DFT results

r2SCAN meta-GGA gives orthorhombic NaBeB3O6 [C222_1, No. 20] a weighted surface energy of the Wulff shape of 0.49 J/m^2, a flatness of the minimum-surface-energy crystal shape of 1.05, a particle elongation (Gibbs–Wulff construction) of 1.05, a sphericity of the equilibrium crystal shape of 0.92 and a formation energy of a 5-nanometer particle of -2.518 eV atom⁻¹. r2SCAN+rVV10 predicts that monoclinic CsHf25C20Sb10 [C2/m, No. 12] has a weighted surface energy of the Wulff shape of 0.45 J/m^2 and a percentage of total facet area from the dominant form in the equilibrium morphology of 84 %. r2SCAN meta-GGA predicts that xenotime YPO4 [I41/amd] has a weighted surface energy of the Wulff shape of 0.94 J/m^2, a percentage of total facet area from the dominant form in the equilibrium morphology of 63 %, a flatness of the minimum-surface-energy crystal shape of 1, a particle elongation (Gibbs–Wulff construction) of 1.79, a sphericity of the equilibrium crystal shape of 0.84 and a formation energy of a 5-nanometer particle of -3.200 eV atom⁻¹. r2SCAN+rVV10 gives Ta2O5 [I4/mmm] a weighted surface energy of the Wulff shape of 0.51 J/m^2, a percentage of total facet area from the dominant form in the equilibrium morphology of 68 %, a flatness of the minimum-surface-energy crystal shape of 1, a particle elongation (Gibbs–Wulff construction) of 1.79, a sphericity of the equilibrium crystal shape of 0.85 and a formation energy of a 5-nanometer particle of -2.890 eV atom⁻¹. r2SCAN meta-GGA predicts that hexagonal CsHf24Sb20Te8 [P-6m2, No. 187] has a weighted surface energy of the Wulff shape of 0.22 J/m^2, a percentage of total facet area from the dominant form in the equilibrium morphology of 81 %, a flatness of the minimum-surface-energy crystal shape of 8, a particle elongation (Gibbs–Wulff construction) of 1 and a sphericity of the equilibrium crystal shape of 0.49. r2SCAN+rVV10 predicts that cubic PbSn3Te4 [Pm-3m, No. 221] has a weighted surface energy of the Wulff shape of 0.37 J/m^2, a flatness of the minimum-surface-energy crystal shape of 1, a particle elongation (Gibbs–Wulff construction) of 1, a sphericity of the equilibrium crystal shape of 0.95 and a formation energy of a 5-nanometer particle of -0.235 eV atom⁻¹. r2SCAN+rVV10 gives orthorhombic Cs2Sr3Ti4O11F2 [Fmm2, No. 42] a weighted surface energy of the Wulff shape of 0.41 J/m^2, a percentage of total facet area from the dominant form in the equilibrium morphology of 73 % and a flatness of the minimum-surface-energy crystal shape of 4.76. r2SCAN+rVV10 predicts that NiAs-type MgTe [P63/mmc] has a weighted surface energy of the Wulff shape of 0.56 J/m^2 and a formation energy of a 5-nanometer particle of -0.891 eV atom⁻¹. r2SCAN+rVV10 predicts that rhombohedral dialuminum trisulfide [R-3c, No. 167] (remark: with most of the surface rearranged) has a weighted surface energy of the Wulff shape of 0.67 J/m^2, a percentage of total facet area from the dominant form in the equilibrium morphology of 33 %, a flatness of the minimum-surface-energy crystal shape of 1.43, a particle elongation (Gibbs–Wulff construction) of 1, a sphericity of the equilibrium crystal shape of 0.91 and a formation energy of a 5-nanometer particle of -1.146 eV atom⁻¹. r2SCAN meta-GGA gives tetragonal Ni11CuSn2Te4 [P4mm, No. 99] a weighted surface energy of the Wulff shape of 0.54 J/m^2, a percentage of total facet area from the dominant form in the equilibrium morphology of 67 %, a flatness of the minimum-surface-energy crystal shape of 4.17, a particle elongation (Gibbs–Wulff construction) of 1, a sphericity of the equilibrium crystal shape of 0.67 and a formation energy of a 5-nanometer particle of -0.048 eV atom⁻¹. r2SCAN meta-GGA gives tetragonal Fe14Ru4IrGa4Te4 [P4/mmm, No. 123] a weighted surface energy of the Wulff shape of 0.98 J/m^2, a percentage of total facet area from the dominant form in the equilibrium morphology of 61 %, a flatness of the minimum-surface-energy crystal shape of 1, a particle elongation (Gibbs–Wulff construction) of 1.53, a sphericity of the equilibrium crystal shape of 0.88 and a formation energy of a 5-nanometer particle of 0.132 eV atom⁻¹. r2SCAN+D4 gives GeTe2 [P42/nmc] a weighted surface energy of the Wulff shape of 0.21 J/m^2, a percentage of total facet area from the dominant form in the equilibrium morphology of 30 % and a particle elongation (Gibbs–Wulff construction) of 1. r2SCAN meta-GGA predicts that cubic Zr2C [Fd-3m] has a weighted surface energy of the Wulff shape of 1.98 J/m^2, a percentage of total facet area from the dominant form in the equilibrium morphology of 66 %, a flatness of the minimum-surface-energy crystal shape of 1, a particle elongation (Gibbs–Wulff construction) of 1, a sphericity of the equilibrium crystal shape of 0.90 and a formation energy of a 5-nanometer particle of -0.454 eV atom⁻¹. r2SCAN+rVV10 predicts that tetragonal La2InO2 [I4/mmm, No. 139] (face: (0 0 1)) has a weighted surface energy of the Wulff shape of 0.86 J/m^2, a flatness of the minimum-surface-energy crystal shape of 1.25, a particle elongation (Gibbs–Wulff construction) of 1, a formation energy of a 5-nanometer particle of -2.517 eV atom⁻¹ and a proportion of the equilibrium crystal habit covered by {001} faces of 0.0 %. r2SCAN meta-GGA gives hexagonal PtAg [P-6m2, No. 187] (face: (0 0 1)) a weighted surface energy of the Wulff shape of 1.39 J/m^2, a percentage of total facet area from the dominant form in the equilibrium morphology of 33 %, a flatness of the minimum-surface-energy crystal shape of 1.02, a particle elongation (Gibbs–Wulff construction) of 1, a sphericity of the equilibrium crystal shape of 0.95 and a formation energy of a 5-nanometer particle of 0.106 eV atom⁻¹. r2SCAN meta-GGA predicts that C49 hafnium disilicide has a weighted surface energy of the Wulff shape of 1.57 J/m^2, a percentage of total facet area from the dominant form in the equilibrium morphology of 28 %, a flatness of the minimum-surface-energy crystal shape of 1.19, a particle elongation (Gibbs–Wulff construction) of 1.02, a sphericity of the equilibrium crystal shape of 0.95 and a formation energy of a 5-nanometer particle of -0.360 eV atom⁻¹. r2SCAN meta-GGA predicts that trigonal Sc3B2CHF [P3m1, No. 156] has a weighted surface energy of the Wulff shape of 0.41 J/m^2, a percentage of total facet area from the dominant form in the equilibrium morphology of 80 %, a flatness of the minimum-surface-energy crystal shape of 8.48, a particle elongation (Gibbs–Wulff construction) of 1 and a sphericity of the equilibrium crystal shape of 0.46. r2SCAN+rVV10 predicts that KTi6Nb3Pb3Sn2 [C2/m] has a weighted surface energy of the Wulff shape of 0.49 J/m^2, a percentage of total facet area from the dominant form in the equilibrium morphology of 75 %, a flatness of the minimum-surface-energy crystal shape of 5.57, a particle elongation (Gibbs–Wulff construction) of 1.04, a sphericity of the equilibrium crystal shape of 0.57 and a formation energy of a 5-nanometer particle of -0.119 eV atom⁻¹. r2SCAN meta-GGA predicts that monoclinic Nb31Se4S4 [C2/m, No. 12] has a weighted surface energy of the Wulff shape of 0.83 J/m^2, a percentage of total facet area from the dominant form in the equilibrium morphology of 61 %, a flatness of the minimum-surface-energy crystal shape of 3.06, a particle elongation (Gibbs–Wulff construction) of 1.32, a sphericity of the equilibrium crystal shape of 0.68 and a formation energy of a 5-nanometer particle of -0.258 eV atom⁻¹. r2SCAN meta-GGA gives orthorhombic CsSrRuIr3Si2As2 [Pmm2, No. 25] a weighted surface energy of the Wulff shape of 0.68 J/m^2, a percentage of total facet area from the dominant form in the equilibrium morphology of 58 %, a flatness of the minimum-surface-energy crystal shape of 3.42, a particle elongation (Gibbs–Wulff construction) of 1, a sphericity of the equilibrium crystal shape of 0.74 and a formation energy of a 5-nanometer particle of -0.585 eV atom⁻¹. r2SCAN meta-GGA gives monoclinic Sn3VMo3SbO16 [P2_1/m, No. 11] a weighted surface energy of the Wulff shape of 0.19 J/m^2, a percentage of total facet area from the dominant form in the equilibrium morphology of 39 %, a flatness of the minimum-surface-energy crystal shape of 1.16, a sphericity of the equilibrium crystal shape of 0.75 and a formation energy of a 5-nanometer particle of -1.898 eV atom⁻¹. r2SCAN meta-GGA predicts that orthorhombic lutetium molybdate [Pbcn, No. 60] (remark: with most of the surface rearranged) has a weighted surface energy of the Wulff shape of 0.51 J/m^2, a percentage of total facet area from the dominant form in the equilibrium morphology of 41 %, a flatness of the minimum-surface-energy crystal shape of 1.3, a particle elongation (Gibbs–Wulff construction) of 1.1 and a formation energy of a 5-nanometer particle of -2.614 eV atom⁻¹. r2SCAN+U predicts that tetragonal BaCu2O4 [I4_1/a, No. 88] has a weighted surface energy of the Wulff shape of 0.88 J/m^2, a percentage of total facet area from the dominant form in the equilibrium morphology of 38 %, a flatness of the minimum-surface-energy crystal shape of 1.49, a particle elongation (Gibbs–Wulff construction) of 1, a sphericity of the equilibrium crystal shape of 0.91 and a formation energy of a 5-nanometer particle of -1.282 eV atom⁻¹. r2SCAN+rVV10 predicts that Cs2InAsTe [Pmna] has a weighted surface energy of the Wulff shape of 0.17 J/m^2, a percentage of total facet area from the dominant form in the equilibrium morphology of 44 %, a flatness of the minimum-surface-energy crystal shape of 1.03, a particle elongation (Gibbs–Wulff construction) of 3.45 and a formation energy of a 5-nanometer particle of -0.732 eV atom⁻¹. r2SCAN meta-GGA gives CsNb6O5(BO3)2 [P-3m1] (face: (0 0 1)) a weighted surface energy of the Wulff shape of 0.50 J/m^2, a percentage of total facet area from the dominant form in the equilibrium morphology of 70 %, a flatness of the minimum-surface-energy crystal shape of 5.61, a particle elongation (Gibbs–Wulff construction) of 1, a sphericity of the equilibrium crystal shape of 0.59 and a formation energy of a 5-nanometer particle of -2.286 eV atom⁻¹. r2SCAN+rVV10 predicts that trigonal K3CaY3Sc6Ni6Bi8Se3 [P3m1, No. 156] (face: (0 1 9)) has a weighted surface energy of the Wulff shape of 0.47 J/m^2, a percentage of total facet area from the dominant form in the equilibrium morphology of 69 %, a flatness of the minimum-surface-energy crystal shape of 4.19, a particle elongation (Gibbs–Wulff construction) of 1, a sphericity of the equilibrium crystal shape of 0.65 and a formation energy of a 5-nanometer particle of -0.832 eV atom⁻¹. r2SCAN meta-GGA predicts that trigonal Ca2PdC6 [P-3m1, No. 164] has a weighted surface energy of the Wulff shape of 0.71 J/m^2, a percentage of total facet area from the dominant form in the equilibrium morphology of 58 %, a flatness of the minimum-surface-energy crystal shape of 4.5, a particle elongation (Gibbs–Wulff construction) of 1, a sphericity of the equilibrium crystal shape of 0.65 and a formation energy of a 5-nanometer particle of -0.082 eV atom⁻¹. r2SCAN+rVV10 predicts that rhombohedral Cs3Sc4Se8 [R-3m, No. 166] (remark: with most of the surface rearranged) has a weighted surface energy of the Wulff shape of 0.41 J/m^2, a flatness of the minimum-surface-energy crystal shape of 1.02, a particle elongation (Gibbs–Wulff construction) of 1, a sphericity of the equilibrium crystal shape of 0.93 and a formation energy of a 5-nanometer particle of -1.699 eV atom⁻¹. r2SCAN+rVV10 predicts that monoclinic Cs3Sc6S10 [Pm, No. 6] has a weighted surface energy of the Wulff shape of 0.46 J/m^2, a percentage of total facet area from the dominant form in the equilibrium morphology of 43 %, a flatness of the minimum-surface-energy crystal shape of 1.59, a particle elongation (Gibbs–Wulff construction) of 1.04, a sphericity of the equilibrium crystal shape of 0.83 and a formation energy of a 5-nanometer particle of -1.950 eV atom⁻¹. r2SCAN meta-GGA predicts that monoclinic BaSrSi3O8 [P2_1/c, No. 14] has a weighted surface energy of the Wulff shape of 0.86 J/m^2, a percentage of total facet area from the dominant form in the equilibrium morphology of 30 %, a flatness of the minimum-surface-energy crystal shape of 1.2, a particle elongation (Gibbs–Wulff construction) of 1.19, a sphericity of the equilibrium crystal shape of 0.89 and a formation energy of a 5-nanometer particle of -3.079 eV atom⁻¹. r2SCAN meta-GGA gives rhombohedral K3Ir9In3Sn8 [R32, No. 155] a weighted surface energy of the Wulff shape of 0.26 J/m^2, a percentage of total facet area from the dominant form in the equilibrium morphology of 75 % and a particle elongation (Gibbs–Wulff construction) of 1. r2SCAN meta-GGA gives tetragonal Ba9Sc2Hf6O23F2 [I4/mmm, No. 139] a weighted surface energy of the Wulff shape of 0.61 J/m^2, a percentage of total facet area from the dominant form in the equilibrium morphology of 64 %, a flatness of the minimum-surface-energy crystal shape of 3.62, a particle elongation (Gibbs–Wulff construction) of 1, a sphericity of the equilibrium crystal shape of 0.67 and a formation energy of a 5-nanometer particle of -3.552 eV atom⁻¹.